First-principles data

Cu$_{3}$Ag$_{2}$Ir (P2/m)
functional: SevenNet-l3i5 (machine-learned potential)
ΔE$_{f}$: 0.21 eV per atom